First-principles data

* Cu substituting for Ru at the Σ5 (210)[001] symmetric tilt grain boundary in RuAl with the CsCl structure, Ru substitutional site, 1.6 Å off the boundary plane, 1 solute/1.19 nm²: r²SCAN (remark: not checked against measurements) segregation energy relative to a substitutional site in bulk RuAl (negative = favorable segregation) 0.34 eV